DFT results

DFT-r2SCAN run on lanarkite-type dilead molybdate finished: mh* along the heaviest direction = 41.32 mₑ, vertical energy spacing from the valence band edge to the next band below = 0.36 eV, minimum energy separation to the next conduction band for states near the CBM = 0.17 eV, smallest energy separation to the next band among states near the valence band maximum = 0.21 eV
r²SCAN+rVV10 run on beta-BiI (C2/m) finished: mh* along the heaviest direction = 0.72 mₑ, vertical energy spacing from the valence band edge to the next band below = 0.47 eV, minimum energy separation to the next conduction band for states near the CBM = 0.21 eV, smallest energy separation to the next band among states near the valence band maximum = 0.36 eV, average effective mass of the heavier carrier = 0.50 mₑ
DFT-r2SCAN run on trigonal P2SrZn2 (P-3m1, #164) finished: mh* along the heaviest direction = 0.72 mₑ, vertical energy spacing from the valence band edge to the next band below = 0.00 eV, minimum energy separation to the next conduction band for states near the CBM = 1.71 eV, smallest energy separation to the next band among states near the valence band maximum = 0.00 eV, splitting between the spin-up and spin-down conduction band minima = 0.00 eV, magnitude of the exchange splitting of the valence band edge = 0.00 eV
DFT-r2SCAN run on rhombohedral ordered Ba0.5Sr0.5S (R-3m, #166) finished: mh* along the heaviest direction = 1.05 mₑ, vertical energy spacing from the valence band edge to the next band below = 0.02 eV, smallest vertical energy difference between the electron band and the next band near the CB edge = 2.82 eV, smallest energy separation to the next band among states near the valence band maximum = 0.00 eV
DFT-r2SCAN run on cubic sodium bismuth sulfide (NaBiS2) (Fd-3m, #227) finished: mh* along the heaviest direction = 1.80 mₑ, vertical energy spacing from the valence band edge to the next band below = 0.18 eV, minimum energy separation to the next conduction band for states near the CBM = 0.17 eV, smallest energy separation to the next band among states near the valence band maximum = 0.00 eV, splitting between the spin-up and spin-down conduction band minima = 0.00 eV, magnitude of the exchange splitting of the valence band edge = 0.00 eV
r²SCAN+rVV10 run on orthorhombic Al2CuKTe4 (Ama2, #40) (remark: or more) finished: mh* along the heaviest direction = 50 mₑ
r²SCAN+rVV10 run on SbSeI (Pnma) finished: mh* along the heaviest direction = 1.571 mₑ, vertical energy spacing from the valence band edge to the next band below = 0.09 eV, limited electron density-of-states effective mass = 1.03 mₑ
DFT-r2SCAN run on cubic CMgZn (F-43m, #216) finished: mh* along the heaviest direction = 0.56 mₑ, vertical energy spacing from the valence band edge to the next band below = 0.00 eV
r²SCAN+rVV10 run on monoclinic BrOTl (C2/m, #12) finished: mh* along the heaviest direction = 15.156 mₑ, vertical energy spacing from the valence band edge to the next band below = 0.03 eV, average in-plane electron effective mass = 0.20 mₑ
r²SCAN+rVV10 run on monoclinic Br3Ca2InS2 (C2/m, #12) (remark: or more) finished: mh* along the heaviest direction = 50 mₑ
r²SCAN+rVV10 run on rhombohedral AlGeSe (R-3m, #166) (remark: or more) finished: mh* along the heaviest direction = 50 mₑ
DFT-r2SCAN run on tetragonal Cs2H5Rh (P4/mmm, #123) (remark: or more) finished: mh* along the heaviest direction = 50 mₑ
r²SCAN+rVV10 run on trigonal AsITe4 (P3m1, #156) finished: mh* along the heaviest direction = 0.83 mₑ, hole DOS mass = 1.72 mₑ, vertical energy spacing from the valence band edge to the next band below = 0.50 eV, smallest energy separation to the next band among states near the valence band maximum = 0.34 eV, average effective mass of the heavier carrier = 0.54 mₑ
r²SCAN+rVV10 run on Mn3SeS2 (Immm) finished: mh* along the heaviest direction = 1.14 mₑ, vertical energy spacing from the valence band edge to the next band below = 0.10 eV, minimum energy separation to the next conduction band for states near the CBM = 0.07 eV, smallest energy separation to the next band among states near the valence band maximum = 0.06 eV
DFT-r2SCAN run on orthorhombic N3TaZn2 (Cmc2_1, #36) finished: mh* along the heaviest direction = 3.78 mₑ, vertical energy spacing from the valence band edge to the next band below = 0.63 eV, minimum energy separation to the next conduction band for states near the CBM = 0.84 eV, smallest energy separation to the next band among states near the valence band maximum = 0.17 eV
DFT-r2SCAN run on trigonal CIn2N2O2 (P-3m1, #164) finished: mh* along the heaviest direction = 3.38 mₑ, vertical energy spacing from the valence band edge to the next band below = 0.98 eV, smallest vertical energy difference between the electron band and the next band near the CB edge = 2.25 eV, smallest energy separation to the next band among states near the valence band maximum = 0.07 eV
DFT-r2SCAN run on rhombohedral BiBr6Ir (R3, #146) finished: mh* along the heaviest direction = 6.27 mₑ, hole DOS mass = 14.80 mₑ, vertical energy spacing from the valence band edge to the next band below = 0.33 eV, smallest energy separation to the next band among states near the valence band maximum = 0.17 eV, average in-plane hole effective mass = 5.44 mₑ
DFT-r2SCAN run on MgSn(BO3)2 (R-3) finished: mh* along the heaviest direction = 12.06 mₑ, vertical energy spacing from the valence band edge to the next band below = 0.19 eV, smallest vertical energy difference between the electron band and the next band near the CB edge = 2.70 eV, smallest energy separation to the next band among states near the valence band maximum = 0.00 eV
r²SCAN+rVV10 run on SiS2-type beryllium bromide finished: mh* along the heaviest direction = 13.8 mₑ, vertical energy spacing from the valence band edge to the next band below = 0.55 eV, minimum energy separation to the next conduction band for states near the CBM = 0.12 eV, smallest energy separation to the next band among states near the valence band maximum = 0.32 eV, splitting between the spin-up and spin-down conduction band minima = 0.00 eV, magnitude of the exchange splitting of the valence band edge = 0.00 eV
r²SCAN+rVV10 run on rhombohedral In2Se2Sr (R-3m, #166) finished: mh* along the heaviest direction = 0.69 mₑ, vertical energy spacing from the valence band edge to the next band below = 2.52 eV, minimum energy separation to the next conduction band for states near the CBM = 0.48 eV, smallest energy separation to the next band among states near the valence band maximum = 2.38 eV, splitting between the spin-up and spin-down conduction band minima = 0.00 eV, magnitude of the exchange splitting of the valence band edge = 0.00 eV
a calculation of effective masses (r²SCAN on HSE06's structure, without spin-orbit coupling) run on MgCdSn2O6 (Amm2) (remark: or more) finished: mh* along the heaviest direction = 50 mₑ
DFT-r2SCAN run on rhombohedral germanium selenide (R3m, #160) finished: mh* along the heaviest direction = 0.20 mₑ, vertical energy spacing from the valence band edge to the next band below = 2.45 eV, minimum energy separation to the next conduction band for states near the CBM = 0.58 eV, smallest energy separation to the next band among states near the valence band maximum = 2.33 eV
r²SCAN+rVV10 run on monoclinic AsClTe (C2/m, #12) finished: mh* along the heaviest direction = 2.72 mₑ, vertical energy spacing from the valence band edge to the next band below = 1.33 eV, minimum energy separation to the next conduction band for states near the CBM = 1.34 eV, smallest energy separation to the next band among states near the valence band maximum = 1.05 eV, average effective mass of the heavier carrier = 0.52 mₑ, electron–hole directional contrast = 13.4
DFT-r2SCAN run on orthorhombic silicon mononitride (SiN) (Cmc2_1, #36) finished: mh* along the heaviest direction = 1.69 mₑ, vertical energy spacing from the valence band edge to the next band below = 1.79 eV, minimum energy separation to the next conduction band for states near the CBM = 1.83 eV, smallest energy separation to the next band among states near the valence band maximum = 1.72 eV